Calculated properties

DFT (r2SCAN) gives Pd2YBaAs2 in No. 164 a bulk elastic modulus of 84 GPa.

DFT (r2SCAN) gives Ta15Ba2O32 in No. 148 a bulk elastic modulus of 146 GPa.

DFT (r2SCAN) predicts that Au2MgSc in No. 123 has a bulk elastic modulus of 96 GPa.

r²SCAN+rVV10 gives AgSb2Se4 in C2/m a bulk elastic modulus of 44 GPa.